Calculations on a neutral Li atom interacting with a neutral Cl atom in vacuum (lowest electronic state found, head-on collision, by centre-of-mass energy) with scalar-relativistic Hartree-Fock (remark: not checked against measurements) yield a closest-approach distance at 1 eV of 1.405 Å, a closest-approach distance at 3 eV of 1.329 Å, a closest-approach distance at 10 eV of 1.161 Å, a closest-approach distance at 30 eV of 0.909 Å, a closest-approach distance at 100 eV of 0.599 Å and a closest-approach distance at 300 eV of 0.4048 Å.

With scalar-relativistic r2SCAN, we obtain for a neutral Ir atom interacting with a neutral Tl atom in vacuum (lowest electronic state found, head-on collision, by centre-of-mass energy) (remark: not checked against measurements) a closest-approach distance at 300 eV of 1.041 Å, a closest-approach distance at 1000 eV of 0.792 Å and a closest-approach distance at 3000 eV of 0.596 Å.

With scalar-relativistic Hartree-Fock, we obtain for a neutral Co atom interacting with a neutral Tl atom in vacuum (lowest electronic state found, head-on collision, by centre-of-mass energy) (remark: not checked against measurements) a closest-approach distance at 300 eV of 0.896 Å, a closest-approach distance at 1000 eV of 0.661 Å and a closest-approach distance at 3000 eV of 0.484 Å.

With scalar-relativistic MP2, we obtain for a neutral Fe atom interacting with a neutral Ru atom in vacuum (lowest electronic state found, head-on collision, by centre-of-mass energy) (remark: not checked against measurements) a closest-approach distance at 30 eV of 1.197 Å, a closest-approach distance at 300 eV of 0.798 Å, a closest-approach distance at 1000 eV of 0.599 Å and a closest-approach distance at 3000 eV of 0.4213 Å.

With scalar-relativistic r2SCAN, we obtain for an isolated pair of neutral Br and Zr atoms (lowest electronic state found, head-on collision, by centre-of-mass energy) (remark: not checked against measurements) a closest-approach distance at 300 eV of 0.878 Å, a closest-approach distance at 1000 eV of 0.627 Å and a closest-approach distance at 3000 eV of 0.4493 Å.

With scalar-relativistic Hartree-Fock, we obtain for a neutral Tl atom interacting with a neutral Bi atom in vacuum (lowest electronic state found, head-on collision, by centre-of-mass energy) (remark: not checked against measurements; lacks spin-orbit coupling, which matters here) a closest-approach distance at 1 eV of 2.459 Å, a closest-approach distance at 3 eV of 2.230 Å, a closest-approach distance at 10 eV of 1.933 Å, a closest-approach distance at 30 eV of 1.644 Å and a closest-approach distance at 100 eV of 1.348 Å.

With scalar-relativistic r2SCAN, we obtain for an isolated pair of neutral Cl and Zr atoms (lowest electronic state found, head-on collision, by centre-of-mass energy) (remark: not checked against measurements; r2SCAN's free Zr atom has a configuration that isn't the lowest in CCSD(T)) a closest-approach distance at 1 eV of 1.736 Å, a closest-approach distance at 3 eV of 1.675 Å, a closest-approach distance at 10 eV of 1.533 Å, a closest-approach distance at 30 eV of 1.326 Å and a closest-approach distance at 100 eV of 1.047 Å.

With scalar-relativistic LDA, we obtain for a neutral Mg atom interacting with a neutral W atom in vacuum (lowest electronic state found, head-on collision, by centre-of-mass energy) (remark: not checked against measurements) a closest-approach distance at 300 eV of 0.761 Å, a closest-approach distance at 1000 eV of 0.540 Å and a closest-approach distance at 3000 eV of 0.3729 Å.

With scalar-relativistic Hartree-Fock, we obtain for a neutral Ga atom interacting with a neutral Sb atom in vacuum (lowest electronic state found, head-on collision, by centre-of-mass energy) (remark: not checked against measurements) a closest-approach distance at 1000 eV of 0.645 Å and a closest-approach distance at 3000 eV of 0.4612 Å.

With scalar-relativistic Hartree-Fock, we obtain for a neutral C atom interacting with a neutral S atom in vacuum (lowest electronic state found, head-on collision, by centre-of-mass energy) (remark: not checked against measurements) a closest-approach distance at 1000 eV of 0.3029 Å.

With scalar-relativistic MP2, we obtain for an isolated pair of neutral C and Nb atoms (lowest electronic state found, head-on collision, by centre-of-mass energy) (remark: not checked against measurements) a closest-approach distance at 1000 eV of 0.3989 Å and a closest-approach distance at 3000 eV of 0.2542 Å.

With scalar-relativistic r2SCAN, we obtain for an isolated pair of neutral Cu and Os atoms (lowest electronic state found, head-on collision, by centre-of-mass energy) (remark: not checked against measurements; lacks spin-orbit coupling, which matters here) a closest-approach distance at 1 eV of 1.805 Å, a closest-approach distance at 3 eV of 1.714 Å, a closest-approach distance at 10 eV of 1.543 Å, a closest-approach distance at 30 eV of 1.331 Å and a closest-approach distance at 100 eV of 1.084 Å.

Calculations on a neutral Pt atom interacting with a neutral Au atom in vacuum (lowest electronic state found, head-on collision, by centre-of-mass energy) with scalar-relativistic LDA (remark: not checked against measurements) yield a closest-approach distance at 300 eV of 1.027 Å, a closest-approach distance at 1000 eV of 0.786 Å and a closest-approach distance at 3000 eV of 0.593 Å.

Calculations on a neutral He atom interacting with a neutral Kr atom in vacuum (lowest electronic state found, head-on collision, by centre-of-mass energy) with scalar-relativistic Hartree-Fock (remark: the same calculation in r2SCAN missed its lab check on noble gases' repulsion below 80 eV) yield a closest-approach distance at 1 eV of 2.031 Å, a closest-approach distance at 3 eV of 1.705 Å, a closest-approach distance at 10 eV of 1.327 Å, a closest-approach distance at 30 eV of 0.954 Å, a closest-approach distance at 100 eV of 0.634 Å and a closest-approach distance at 300 eV of 0.4211 Å.

With scalar-relativistic r2SCAN, we obtain for an isolated pair of neutral Nb and Lu atoms (lowest electronic state found, head-on collision, by centre-of-mass energy) (remark: not checked against measurements) a closest-approach distance at 1 eV of 1.887 Å, a closest-approach distance at 3 eV of 1.786 Å, a closest-approach distance at 10 eV of 1.608 Å, a closest-approach distance at 30 eV of 1.406 Å, a closest-approach distance at 100 eV of 1.153 Å and a closest-approach distance at 300 eV of 0.929 Å.

With scalar-relativistic ωB97M-V, we obtain for a neutral B atom interacting with a neutral Cs atom in vacuum (lowest electronic state found, head-on collision, by centre-of-mass energy) (remark: not checked against measurements) a closest-approach distance at 1 eV of 1.981 Å, a closest-approach distance at 3 eV of 1.779 Å, a closest-approach distance at 10 eV of 1.480 Å, a closest-approach distance at 30 eV of 1.205 Å, a closest-approach distance at 100 eV of 0.899 Å and a closest-approach distance at 300 eV of 0.639 Å.

With scalar-relativistic ωB97M-V, we obtain for a neutral He atom interacting with a neutral Cr atom in vacuum (lowest electronic state found, head-on collision, by centre-of-mass energy) (remark: not checked against measurements) a closest-approach distance at 1000 eV of 0.2157 Å and a closest-approach distance at 3000 eV of 0.1133 Å.

Calculations on a neutral V atom interacting with a neutral Se atom in vacuum (lowest electronic state found, head-on collision, by centre-of-mass energy) with scalar-relativistic ωB97M-V (remark: not checked against measurements) yield a closest-approach distance at 1000 eV of 0.543 Å and a closest-approach distance at 3000 eV of 0.381 Å.

Calculations on a neutral Li atom interacting with a neutral Hg atom in vacuum (lowest electronic state found, head-on collision, by centre-of-mass energy) with scalar-relativistic LDA (remark: not checked against measurements) yield a closest-approach distance at 1 eV of 1.919 Å, a closest-approach distance at 3 eV of 1.666 Å, a closest-approach distance at 10 eV of 1.339 Å, a closest-approach distance at 30 eV of 1.055 Å, a closest-approach distance at 100 eV of 0.775 Å and a closest-approach distance at 300 eV of 0.552 Å.

Calculations on a neutral Ca atom interacting with a neutral Bi atom in vacuum (lowest electronic state found, head-on collision, by centre-of-mass energy) with scalar-relativistic CCSD(T) (remark: not checked against measurements) yield a closest-approach distance at 300 eV of 0.905 Å, a closest-approach distance at 1000 eV of 0.650 Å and a closest-approach distance at 3000 eV of 0.4564 Å.

Calculations on an isolated pair of neutral Ar and Mo atoms (lowest electronic state found, head-on collision, by centre-of-mass energy) with scalar-relativistic ωB97M-V (remark: not checked against measurements) yield a closest-approach distance at 1000 eV of 0.557 Å and a closest-approach distance at 3000 eV of 0.3809 Å.

With scalar-relativistic CCSD(T), we obtain for a neutral S atom interacting with a neutral Hg atom in vacuum (lowest electronic state found, head-on collision, by centre-of-mass energy) (remark: not checked against measurements; less sure, as one determinant describes the pair poorly) a closest-approach distance at 1000 eV of 0.605 Å.

Calculations on a neutral F atom interacting with a neutral Nb atom in vacuum (lowest electronic state found, head-on collision, by centre-of-mass energy) with scalar-relativistic ωB97M-V (remark: not checked against measurements) yield a closest-approach distance at 1000 eV of 0.4519 Å and a closest-approach distance at 3000 eV of 0.2956 Å.

With scalar-relativistic PBE0, we obtain for a neutral Al atom interacting with a neutral As atom in vacuum (lowest electronic state found, head-on collision, by centre-of-mass energy) (remark: not checked against measurements) a closest-approach distance at 1000 eV of 0.474 Å and a closest-approach distance at 3000 eV of 0.314 Å.